Computed values

DFT-PBEsol run on Sc2PdCuAl4 [Amm2] finished: K0 = 109 GPa
PBEsol+D4 run on Na2CdSiSe4 [I-42m] finished: K0 = 33 GPa